Q: What does ωB97X-D3(BJ) give for the transition state of the gas-phase ligand exchange RuOF4 + Al(CH3)2Cl → RuOClF3 + Al(CH3)2F (singlet path, step 2 of 2)?
A: The distance between the Al and F atoms that become bonded in the reaction is 1.78 Å and the Mayer bond order of the Al–F bond formed in the reaction is 0.64.

Q: What does PBEsol ΔSCF on r2SCAN+rVV10 geometries give for a C atom (in C9H17N2Zr; bonded to 3 H and N; one of 4 alike) of the adsorbed product of the step O-H* + ZrCp(NMe2)3 → O-Zr(C5H5)(NMe2)2* + HNMe2 on amorphous Ta2O5 with 4.7 OH per nm² (coverage 0.79 per nm²) (remark: not checked against measurements; one small patch, and a learned potential made the glass; the surface is metastable, as it has a lower form; the product may have lower forms)?
A: The C 1s binding energy shift with respect to C bound to 3 H and one N in gas-phase CpZr(NMe2)3 is -0.23 eV.

Q: What does LAK on r2SCAN geometries give for a Ga atom (bonded to 4 O; 3.30 Å from the defect) at an O vacancy with one H 3.8 Å away (charge -1; as H on metal; the missing O was bonded to 3 Ga; the metals nearest to the vacant site are Ga at 1.4 Å, In at 2.1 Å, Zn at 2.4 Å, Ga at 3.3 Å and Ga at 3.4 Å) in amorphous multicomponent oxide with In, Ga and Zn cations in a mole ratio of 1:3:2 (remark: such values missed their lab check; a learned potential made the glass; metals trap two of the electrons, and in HSE06 such forms are almost never as stable as charge +1)?
A: The C_Q(⁷¹Ga) is -13.5 MHz.

Task: estimate the r2SCAN-D4/SMD//B3LYP-D4 result for W-O bond breaking by HF2⁻(aq) in WO3 modeled as a WO2(OH)-OWO2OH cluster (2 additional explicit waters, etchant concentration 1 mol/L, via initial coordination of the entering group to the metal) (remark: this method missed its lab check; no saddle was found, so a constrained structure stands in for it; includes the metal's uptake of water; the metal may hold too few waters; forms with a further bridge, which can be much lower, were left out).
Answer: TS3 free energy vs. free reactants (W-O bond rupture, 25 °C) -61.5 kJ mol⁻¹

Task: estimate the ωB97X-D3(BJ) result for the gas-phase ligand exchange RhCl3 + Si(CH3)3(N(CH3)2) → Rh(N(CH3)2)Cl2 + SiCl(CH3)3.
Answer: internuclear distance of the reacting Si–N bond in the second reactant 1.74 Å, Mayer bond order of the reacting Si-N bond in the second reactant 1.07 and Hirshfeld charge on Si in the second reactant 0.41 e

Q: What does HSE06 give for La replacing Hf in HfO2 (Pca2_1, #29) (charge 0, spin 1/2, about C1 symmetry, nucleus: Hf with 7 O at 2.04 to 2.25 Å, 3.13 Å from the atom with the most spin) (remark: a lower, rearranged state exists; the electron may be partly the host's own)?
A: The net unpaired spin inside the atomic Voronoi polyhedron is -0.005 electrons and the d-projected spin magnetization within the atom's PAW sphere is -0.004 electrons.

Q: What does r2SCAN+rVV10 give for a free-standing (011) film of 8 cation layers cut from polar orthorhombic (Pca21) ZrO2 (polar axis c, at -1.5% biaxial strain, bare) (remark: not checked against measurements; it may have no barrier to the lower form; only metastable; the k-mesh can miss a band edge)?
A: The electron affinity (EA) based on the bulk conduction band edge, on the face with positive polarisation charge is 1.21 eV and the electron affinity from the bulk CBM at the negative polar surface is 2.99 eV.

Task: estimate the ωB97M-V//ωB97X-D3(BJ) result for the gas-phase silylation reaction CuI + SiH2Cl2 → Cu(SiHCl2) + HI (remark: not checked against measurements).
Answer: molar reaction enthalpy Δ_rH at T = 298 K 101.4 kJ mol⁻¹, free enthalpy of reaction Δ_rG at 100 °C and 1 bar 100.0 kJ mol⁻¹, free enthalpy of reaction Δ_rG at 200 °C and 1 bar 99.7 kJ mol⁻¹, free enthalpy of reaction Δ_rG at 300 °C and 1 bar 99.4 kJ mol⁻¹ and free enthalpy of reaction Δ_rG at 400 °C and 1 bar 99.0 kJ mol⁻¹

Task: estimate the r2SCAN + T-matrix and Boltzmann transport result for Cr at a substitutional site in Ge (charge state 0, 2 unpaired spins) (remark: this method missed its lab check; leaves out scattering by the defect's spin or reorientation).
Answer: critical defect concentration for a 10% drop in κ_L at room temperature 1.2e+19 cm^-3 and critical defect concentration for a 50% drop in κ_L at room temperature 2.2e+20 cm^-3

Task: estimate the HSE06 result for Ag replacing Ga in luzonite-type Ga3AlAs4 (ordered compound, μ_i set to the pure elements) (remark: not checked against measurements).
Answer: defect formation energy at mid-gap 2.33 eV, ground-state defect charge for E_F − E_V = E_g/2 -2 e, charge-state 0 formation energy (E_F at the VB maximum) 2.88 eV, charge-state -1 formation energy (E_F at the VB maximum) 3.25 eV and charge-state -2 formation energy (E_F at the VB maximum) 4.00 eV

Task: estimate the r2SCAN+rVV10 result for monoclinic (P21/c) HfO2 with Ba on 3.12% of the cation sites and Ta on 6.25% of the cation sites (stress-free, one quasi-random Hf29Ta2BaO64 cell).
Answer: mean static dielectric constant at fixed strain 18.5, lowest eigenvalue of the clamped static dielectric tensor 14.9, middle principal static relative permittivity at fixed strain 19.6 and ε_max^S (static, largest principal value) 21.1

Q: What does TASK give for interstitial H near the interface of SiO2 on GaN(1-100) (3.5 Å into the amorphous SiO2 from interface 2, bonded to 1 O at charge +1, bonded to 1 Si at charge -1) (remark: one site in one model; its depth differs with its charge; the same calculation in HSE06 missed its lab check)?
A: The +1/-1 trap level above the GaN valence band edge is 2.26 eV.

Q: What does PBEsol ΔSCF on HSE06 geometries give for a Si atom (bonded to 3 O at 1.61 to 1.64 Å and 1 Si at 2.41 Å; 1.2 Å from the defect's centre; 3.3 Å into the amorphous SiO2 from the interface) at an O vacancy (charge 0; 2.7 Å into the amorphous SiO2 from the interface) in a stack of SiO2 on strained Si0.5Ge0.5(001) lattice-matched in plane to Si (remark: atoms' shifts narrowly missed their lab check; one small model of the interface; the alloy is an ordered stand-in; the frozen core made Si's shifts 12% too large in test molecules)?
A: The Si 2p core-level shift relative to the same atom in the defect-free structure is -0.69 eV, the initial-state Si 2p binding energy shift relative to the same atom in the defect-free structure is -0.13 eV and the contribution of final-state screening to the silicon 2p XPS shift compared with the same atom without the defect is -0.56 eV.

Task: estimate the LC-ωPBE-D3(BJ)/SMD//B3LYP-D4 result for the aqueous cleavage of the Si-N bond of SiCl(OH)2-NHSiH3 (a cluster model of nitride with leftover Cl) by H2F3⁻ (3 additional explicit water molecules, 1 M etchant, associative mechanism) (remark: this method missed its lab check; ωB97M-V's Si-N barriers are far below those from measured etch rates).
Answer: Gibbs free energy of activation ΔG‡ at 25 °C for the greatest climb from the reactants or any previously reached minimum 41.0 kJ mol⁻¹ and log10(k_Eyring/s⁻¹) per bond at 25 °C with 1 mol/L etchant 5.6

Q: What does r2SCAN ΔSCF on r2SCAN+rVV10 geometries give for a C atom (bonded to 3 H and N; one of 4 alike) of intact adsorbed Zr(NEtMe)4 on bare Si(100) slab with p(2×2) dimer buckling (adsorbate coverage of 0.42 per nm²) (remark: not checked against measurements; partly dissociated, with a bond stretched by over 18%)?
A: The C 1s BE shift relative to the average over 4 C atoms with 3 H and one N neighbor in free Zr(NEtMe)4 molecules is 0.12 eV, the initial-state part of the C 1s shift (relative to C bonded to 3 H and N in gaseous Zr(NEtMe)4, a mean over 4 such atoms) is 1.26 eV and the final-state (screening) part of the C 1s shift (relative to C bonded to 3 H and N in gaseous Zr(NEtMe)4, a mean over 4 such atoms) is -1.14 eV.

Task: estimate the r2SCAN on r2SCAN+rVV10 geometries result for a surface Ru atom (bonded to 2 H and 9 Ru; level with the adsorbate-free surface's top heavy atom; one of 3 alike) beside reacted Mo(NtBu)2(NMe2)2 (turned into C12H31MoN4 (with H from the slab, with no bond to the surface)) on Ru(0001) with one fcc-bound H atom per top-layer Ru atom (adsorbate coverage of 0.63 per nm²) (remark: other products may be lower).
Answer: Bader charge on Ru in the ground state 0.08 e and net Bader charge of the core-ionized ruthenium atom, core-hole charge included -0.23 e

Task: estimate the rev-vdW-DF2 result for the reaction Hf(CH3O)(MeCp)2(NH2)* → Hf(CH3O)(MeCp)2(NH)* + H* on Hf/N-terminated HfN(100) (remark: this method missed its lab check).
Answer: reaction barrier measured from the adsorbed reactant 1.29 eV

Task: estimate the HSE06 result for interstitial O near the interfaces of HfO2 on an interfacial SiO2 layer on Si(110) (SiO2/Si(110) interface 1 (upper Si face), 0.0 Å into the a-SiO2, bound to 2 Si in the +2 charge state and 2 Si in the 0 state) (remark: one site in one model; its rebonding leaves an atom further out short of a bond; a charge may be bound only by the small cell).
Answer: net magnetic moment (spin only) in charge state +2 0.00 μ_B, d_min of the O atom (bond to Si, q = +2) 1.609 Å and partial charge of the oxygen atom from intrinsic atomic orbitals, charge state +2 -0.89 e

Q: What does GGA-PBEsol give for Si atom adsorption on the (100) surface of Cu (Fm-3m, #225) (unreconstructed stepped (9 -1 1) slab, [011]-oriented steps, terraces 11.4 Å wide, one Si adatom every 7.6 Å along the step, bound to 2 step-base, 2 terrace and 1 step-edge Cu atoms)?
A: The height h above the ideal (unrelaxed) step edge is -0.28 Å, the in-plane offset Δx from the unrelaxed step edge in the step-down direction is 2.43 Å and the minimum Si-Cu distance is 2.33 Å.

Task: estimate the HSE06 at r2SCAN's lattice result for the Si-H pair (Si_B–H_i) in BN (F-43m, #216) (charge 0, C3v symmetry, local vibrational mode: the 2nd highest of 2, 2-fold degenerate).
Answer: vibrational frequency in the harmonic approximation 1858 cm-1

Task: estimate the HSE06 result for a Ga vacancy with added H near the interface of Al2SiO5 on GaN(0001) (3.5 Å into the GaN from its (0001) gallium-face interface with Al2SiO5 (interface 1)) (remark: one site in one model; the defect moves or rebonds away from this site; includes a wider rearrangement of the stack; this method missed its lab check).
Answer: +2/-1 trap level above the GaN valence band edge 1.65 eV

Task: estimate the RPBE on r2SCAN geometries result for Fe diffusion by exchange with a vacancy in Au (Fm-3m, #225) (Au-site substitutional–vacancy pair, vacancy also on the Au site) (remark: the same calculation in r2SCAN missed its lab check on differences between solutes).
Answer: E_a for diffusion, equilibrium c_v 0.98 eV and activation energy of diffusion at a fixed vacancy concentration 0.70 eV

Task: estimate the LDA result for a SrZrO3–BaZrO3 perovskite superlattice with (111) orientation (1 and 1 cation planes in turn, stress-free, space group Pmn21, pseudocubic axes a ≤ b ≤ c) (remark: not checked against measurements).
Answer: average a-axis polar displacement of zirconium atoms 0.000 Å, average polar displacement of Zr along b 0.011 Å and average polar displacement of Zr along c 0.011 Å

Q: What does rev-vdW-DF2 give for substitutional Nb at a top-layer Si site of the Si-terminated ZrSi2(021) surface (c shortest, b longest axis (c < a < b)) (remark: this method missed its lab check on pure metals)?
A: The substitution energy E_sub (Nb on the Si site, elemental solid reference states) is 2.39 eV and the segregation energy relative to the equivalent site 5.6 Å below the surface (negative if this site is favored) is 0.66 eV.